harmonic transition-state theory on rev-vdW-DF2 predicts that the reaction NH3* + O* → NH2* + OH* on Ru(10-15) precovered with 8.9 O per nm² (1.35 nm² cell) (remark: this method missed its lab check on clean surfaces' barriers; the layer rearranges into a higher form than its reference, and a lower one may exist; the search may have missed a lower arrangement of the layer) has a log10 of the forward rate constant in s⁻¹ (200 °C, per site at unit coverages) of 1.8, a log10 of the forward rate constant in s⁻¹ (300 °C, per site at unit coverages) of 3.8, a log10 of the forward rate constant in s⁻¹ (400 °C, per site at unit coverages) of 5.2 and a log10 of the backward rate constant in s⁻¹ (300 °C, per site at unit coverages) of 2.6.
harmonic transition-state theory on RPBE//rev-vdW-DF2 gives the dissociation of adsorbed PH into adsorbed H and P on Mo(110) a log10 of the forward rate constant in s⁻¹ (200 °C) of 11.6, a log10 of the forward rate constant in s⁻¹ (300 °C) of 11.9, a log10 of the forward rate constant in s⁻¹ (400 °C) of 12.0 and a log10 of the backward rate constant in s⁻¹ (300 °C, per site at unit coverages) of 5.5.
harmonic transition-state theory on optB88-vdW//rev-vdW-DF2 predicts that the surface reaction CH3C(CH2)NH2_ads → CH3C(CH)NH2_ads + H_ads on single-crystal Rh(111) (remark: the same calculation in rev-vdW-DF2 missed its lab check on barriers) has a log10 of the forward rate constant in s⁻¹ (200 °C) of 9.0, a log10 of the forward rate constant in s⁻¹ (300 °C) of 9.7, a log10 of the forward rate constant in s⁻¹ (400 °C) of 10.2, a log10 of the backward rate constant in s⁻¹ (300 °C, per site at unit coverages) of 7.8 and a log10 of the reaction probability per collision from the gas (300 °C) of 0.0.